Computed values

| Crystal | Space group | System | Functional | Remark | Binding energy Eb (positive values indicate an attractive interaction) [eV] |
|---|---|---|---|---|---|
| Mo | Im-3m | W-C pair (W on Mo's site and interstitial C), 108-site supercell, 2.18 Å apart, sharing 4 host neighbours, C beside 5 Mo | PBEsol on rescaled r2SCAN geometries | not checked against measurements | -0.047 |